ωB97X-D3(BJ) run on gaseous Ta(OH)2I3 finished: electric dipole moment = 0.47 D
ωB97X-D3(BJ) run on gaseous In(PH2)F2 finished: electric dipole moment = 4.05 D
ωB97X-D3(BJ) run on gaseous Nb(C2H5)(CH3O)4 finished: electric dipole moment = 1.73 D
ωB97X-D3(BJ) run on gaseous Ir(OH)3F3 finished: electric dipole moment = 2.13 D
ωB97X-D3(BJ) run on gaseous Si(CH3)2(N(CH3)2)(Si(OH)3) finished: electric dipole moment = 1.67 D